1. Sr₃PdPt₆B₂ [R-3m, no. 166]: r²SCAN mean Bader charge (Sr) 1.38 e, mean Bader charge (Pd) -0.51 e, mean Bader charge (Pt) -0.71 e, mean Bader charge (B) 0.32 e
2. BPI₃Br₃ [Pnma, no. 62]: r2SCAN+rVV10 energy above hull 0.0 meV/atom, cohesive energy 2.68 eV/atom, density 4.14 g/cm³, formation energy with spin-orbit coupling -0.349 eV/atom